Simulation summary

ωB97X-D3(BJ) run on gaseous GeF2⁺, doublet, cation of: difluorogermylene finished: charge on the Ge atom from Hirshfeld population analysis (HPA) = 1.14 e, Hirshfeld charge per F atom = -0.07 e, Hirshfeld N_α − N_β for the Ge atom = 0.67, unpaired spin population on each fluorine from Hirshfeld analysis = 0.17
ωB97X-D3(BJ) run on gaseous GeH3(NCO)⁺, doublet, cation of: (isocyanato)germane finished: charge on the Ge atom from Hirshfeld population analysis (HPA) = 0.56 e, Hirshfeld charge per H atom = 0.01 e, Hirshfeld charge on the isocyanato ligand = 0.40 e, Hirshfeld N_α − N_β for the Ge atom = 0.03, unpaired spin population on each hydrogen from Hirshfeld analysis = 0.01, Hirshfeld spin population on the isocyanato ligand = 0.93